First-principles data

hybrid DFT (HSE06) run on orthorhombic InAlPBi (P2221), on the lattice of InAlPSb finished: computed E_g = 0.34 eV
hybrid DFT (HSE06) run on tetragonal LuSi2NbO8 (I-4), on the lattice of ScSi2NbO8 finished: computed E_g = 4.39 eV
hybrid DFT (HSE06) run on tetragonal LiNa2CuO2 (I4/mmm) finished: computed E_g = 3.34 eV
rev-vdW-DF2 run on trigonal Hf2ZrSe4Te2 (P3m1) finished: computed E_g = 0.00 eV
rSCAN run on cubic indium vanadate (F-43m), on the lattice of InTaO4 finished: computed E_g = 3.35 eV
hybrid DFT (HSE06) run on trigonal PdHgS2 (P3m1), on the lattice of PtHgS2 (remark: doubtful: it relaxed to a cell whose proportions differ from the given one's by over 8%) finished: computed E_g = 0.42 eV
hybrid DFT (HSE06) run on chalcopyrite copper gallium diselenide (I-42d), at 4 GPa finished: computed E_g = 1.58 eV [measured: CuGaSe2 (chalcopyrite, I-42d) at ambient pressure: band gap 1.68 eV (300 K)]
SOGGA11 run on tetragonal ordered Sn0.5Ge0.5Se0.5Te0.5 (P4mm), at 4.5 GPa finished: computed E_g = 0.00 eV
r2SCAN+SOC run on tetragonal Ti4Ni4In2BiSb (I-4), -1.5% biaxial strain in the (001) plane finished: computed E_g = 0.48 eV
TPSSh run on hexagonal TlGaSSe (P63mc), +3.6% biaxial strain in the (0001) plane, other dimensions held (remark: doubtful) finished: computed E_g = 0.47 eV
DFT (r2SCAN) run on orthorhombic vanadium phosphide (Cmcm) finished: computed E_g = 0.00 eV
hybrid DFT (HSE06) run on orthorhombic Rb2PtSe2 (Immm), on the lattice of Rb2PtS2 finished: computed E_g = 2.09 eV